DFT results

When CoNiAgAl3 (P4mm) is calculated with SCAN (remark: doubtful: it includes the strain energy of another functional's geometry), the energy relative to the I4/mmm order with 100% unlike pairs is -34.78 meV/atom.
When Sc3IrRhPb (No. 99) is calculated with LAK (remark: doubtful: it includes the strain energy of another functional's geometry), the energy relative to the I4/mmm order with 100% unlike pairs is 9.587 meV/atom.